With SevenNet-0 (machine-learned potential), we obtain for Y3CoScS7 (P63, hexagonal) (remark: without LO-TO splitting) a maximum zone-center phonon frequency (no LO-TO splitting) of 361 cm^-1. Calculations on ordered Mo0.5W0.5O3 (P4mm, tetragonal) with r2SCAN (remark: without LO-TO splitting) yield a maximum zone-center phonon frequency (no LO-TO splitting) of 1029 cm^-1. With MACE-MPA-0 (machine-learned potential), we obtain for Mn2Co3PtNi2 (Pmm2, orthorhombic) (remark: without LO-TO splitting) a maximum zone-center phonon frequency (no LO-TO splitting) of 254 cm^-1. Calculations on Ag3AsO4 (C2/c, monoclinic) with SevenNet-0 (machine-learned potential) (remark: without LO-TO splitting) yield a maximum zone-center phonon frequency (no LO-TO splitting) of 718 cm^-1. Calculations on TiNAt (Pmmn) with vdW-DF2 (remark: without LO-TO splitting) yield a maximum zone-center phonon frequency (no LO-TO splitting) of 560 cm^-1. With rVV10, we obtain for SnAt2 (R-3m, rhombohedral) (remark: without LO-TO splitting) a maximum zone-center phonon frequency (no LO-TO splitting) of 129 cm^-1. With MACE-MPA-0 (machine-learned potential), we obtain for Pt7Ag (Fm-3m) (remark: without LO-TO splitting) a maximum zone-center phonon frequency (no LO-TO splitting) of 197 cm^-1. With PET-MAD-S 1.6 (machine-learned potential), we obtain for YScMg6 (P4/mmm) (remark: without LO-TO splitting) a maximum zone-center phonon frequency (no LO-TO splitting) of 239 cm^-1. With MACE-MPA-0 (machine-learned potential), we obtain for Mg5CoNi2O8 (P4/mmm, tetragonal) (remark: not the ground state; without LO-TO splitting) a maximum zone-center phonon frequency (no LO-TO splitting) of 437 cm^-1. Calculations on NaCu3ZrSe2S2 (Cmm2) with PBEsol (remark: without LO-TO splitting) yield a maximum zone-center phonon frequency (no LO-TO splitting) of 441 cm^-1. With MACE-MPA-0 (machine-learned potential), we obtain for Ba2SrIn3Si3H3 (R3, rhombohedral) (remark: without LO-TO splitting) a maximum zone-center phonon frequency (no LO-TO splitting) of 981 cm^-1. Calculations on ordered Sb0.5P3.5Al3 (R3m, rhombohedral) with MACE-MPA-0 (machine-learned potential) (remark: without LO-TO splitting) yield a maximum zone-center phonon frequency (no LO-TO splitting) of 439 cm^-1. With SevenNet-0 (machine-learned potential), we obtain for Zn2SiS4 (I-42d, tetragonal) (remark: without LO-TO splitting) a maximum zone-center phonon frequency (no LO-TO splitting) of 495 cm^-1. Calculations on Ti6Y2N (P-3m1, trigonal) with PBEsol (remark: without LO-TO splitting) yield a maximum zone-center phonon frequency (no LO-TO splitting) of 591 cm^-1. With PET-OMat-S (machine-learned potential), we obtain for RbFeF6 (R-3) (remark: without LO-TO splitting) a maximum zone-center phonon frequency (no LO-TO splitting) of 611 cm^-1. Calculations on NaAlSe2 (P-3m1, trigonal) with r2SCAN (remark: without LO-TO splitting) yield a maximum zone-center phonon frequency (no LO-TO splitting) of 385 cm^-1.